{"formula": "Ba2Ga2Ge", "sg": "C2/m", "xc": "DFT (r2SCAN)", "absorption of a small sphere in water (400 to 700 nm) [μm²/μm³]": 17, "absorption of a small sphere in water (700 to 1350 nm) [μm²/μm³]": 6.7}
{"formula": "Pd3Au2Ga", "sg": "Cmmm", "xc": "DFT (r2SCAN)", "absorption of a small sphere in water (400 to 700 nm) [μm²/μm³]": 21, "absorption of a small sphere in water (700 to 1350 nm) [μm²/μm³]": 4.7}
{"formula": "ErAgPb", "sg": "P-62m", "xc": "DFT (r2SCAN)", "absorption of a small sphere in water (400 to 700 nm) [μm²/μm³]": 11, "absorption of a small sphere in water (700 to 1350 nm) [μm²/μm³]": 3.7}
{"formula": "Sc2ZrIr", "sg": "Pnma", "xc": "DFT (r2SCAN)", "absorption of a small sphere in water (400 to 700 nm) [μm²/μm³]": 17, "absorption of a small sphere in water (700 to 1350 nm) [μm²/μm³]": 5.1}
{"formula": "SrNi2Sn", "sg": "P63/mmc", "xc": "DFT (r2SCAN)", "absorption of a small sphere in water (400 to 700 nm) [μm²/μm³]": 29, "absorption of a small sphere in water (700 to 1350 nm) [μm²/μm³]": 8.2}
{"formula": "Ca2YCu2Al7", "sg": "R-3m", "xc": "DFT (r2SCAN)", "absorption of a small sphere in water (400 to 700 nm) [μm²/μm³]": 13, "absorption of a small sphere in water (700 to 1350 nm) [μm²/μm³]": 4.9}
{"formula": "Y4Rh2Au", "sg": "R-3m", "xc": "DFT (r2SCAN)", "absorption of a small sphere in water (400 to 700 nm) [μm²/μm³]": 22, "absorption of a small sphere in water (700 to 1350 nm) [μm²/μm³]": 6.9}
{"formula": "Sr3Mn2ScO9", "sg": "P-3m1", "xc": "r2SCAN+U", "absorption of a small sphere in water (400 to 700 nm) [μm²/μm³]": 5.7, "absorption of a small sphere in water (700 to 1350 nm) [μm²/μm³]": 2.2}
{"formula": "ordered LaIr2Sn1.5Ge0.5", "sg": "P-4m2", "xc": "DFT (r2SCAN)", "absorption of a small sphere in water (400 to 700 nm) [μm²/μm³]": 18, "absorption of a small sphere in water (700 to 1350 nm) [μm²/μm³]": 5.8}
{"formula": "LiYbBi", "sg": "Pnma", "xc": "r2SCAN+rVV10", "absorption of a small sphere in water (400 to 700 nm) [μm²/μm³]": 5.9, "absorption of a small sphere in water (700 to 1350 nm) [μm²/μm³]": 3.6}
{"formula": "Heusler YPd2Pb", "xc": "DFT (r2SCAN)", "absorption of a small sphere in water (400 to 700 nm) [μm²/μm³]": 24, "absorption of a small sphere in water (700 to 1350 nm) [μm²/μm³]": 6.0}
{"formula": "Ca2Zn4Ga3Si", "sg": "P-4m2", "xc": "DFT (r2SCAN)", "absorption of a small sphere in water (400 to 700 nm) [μm²/μm³]": 13, "absorption of a small sphere in water (700 to 1350 nm) [μm²/μm³]": 6.9}
{"formula": "Cu2ZrIn", "sg": "Fm-3m", "xc": "DFT (r2SCAN)", "absorption of a small sphere in water (400 to 700 nm) [μm²/μm³]": 14, "absorption of a small sphere in water (700 to 1350 nm) [μm²/μm³]": 7.2}
{"formula": "ordered Ba0.5Ca0.5ZnIn", "sg": "P-3m1", "xc": "DFT (r2SCAN)", "absorption of a small sphere in water (400 to 700 nm) [μm²/μm³]": 19, "absorption of a small sphere in water (700 to 1350 nm) [μm²/μm³]": 4.9}
{"formula": "YIrSi3", "sg": "I4mm", "xc": "DFT (r2SCAN)", "absorption of a small sphere in water (400 to 700 nm) [μm²/μm³]": 11, "absorption of a small sphere in water (700 to 1350 nm) [μm²/μm³]": 4.6}
{"formula": "BaCu5Si2", "sg": "Immm", "xc": "DFT (r2SCAN)", "absorption of a small sphere in water (400 to 700 nm) [μm²/μm³]": 20, "absorption of a small sphere in water (700 to 1350 nm) [μm²/μm³]": 7.3}